r2SCANh predicts that AgSbTe in C2/m has a computed electronic band gap of 0.00 eV.
DD-RSH-CAM with spin-orbit coupling predicts that hexagonal CaGa2P2 in P6_3/mmc, #194 has a computed electronic band gap of 0.80 eV.
HSE06 hybrid DFT predicts that orthorhombic Lu3TaO7 in C222_1, #20 has a computed electronic band gap of 5.11 eV.
HSE06 hybrid DFT predicts that BaBe(PO4)F in Cc has a computed electronic band gap of 8.24 eV.
HSE06 hybrid DFT gives cubic Ca3LaP3 in P2_13, #198 a computed electronic band gap of 1.89 eV.
DD-r2SCANH with spin-orbit coupling gives monoclinic CsAg3Se2 in C2/m, #12 a computed electronic band gap of 1.20 eV.
r2SCAN meta-GGA gives triclinic CoSc7W12O48 in P1, #1 a computed electronic band gap of 2.42 eV.
HSE06 hybrid DFT predicts that rhombohedral LiTlTi4(PO4)6 in R-3, #148 has a computed electronic band gap of 3.83 eV.
r2SCAN meta-GGA gives CsCl-type RhZn a computed electronic band gap of 0.00 eV.
HSE06 hybrid DFT predicts that Cu4ZrTe4 in P-43m has a computed electronic band gap of 2.03 eV.
HSE06 hybrid DFT predicts that tetragonal Cs2CaF4 in I4/mmm, #139 has a computed electronic band gap of 8.19 eV.
HSE06 hybrid DFT predicts that rhombohedral Ba3Cr2S6 in R-3c, #167 has a computed electronic band gap of 2.11 eV.